crystal	symmetry	method	calculated band gap [eV]
ordered Nb3In0.5Al0.5	Pm-3	r2SCAN	0.0
ordered Sn0.5Ge0.5	P6_3mc	HSE06	0.0
KGaTe2	Cc	r²SCAN+rVV10	1.7
GeSeS	P4_2mc	HSE06	1.0